Computed values

Compound, Theory, Remark, Harmonic free energy of adsorption at 10 Pa (200 °C) [eV], Harmonic free energy of adsorption at 10 Pa (300 °C) [eV], Harmonic free energy of adsorption at 10 Pa (400 °C) [eV]
AlCl2I/γ-TiAl(110) (Al-terminated), RPBE//rev-vdW-DF2, "the same calculation in rev-vdW-DF2 missed its lab check on binding energies; some starts fell apart, so it may be short-lived", 0.10, 0.36, 0.63
CH3CH2OH adsorbed on Co(0001), rev-vdW-DF2, this method missed its lab check on binding energies, 0.56, 0.80, 1.03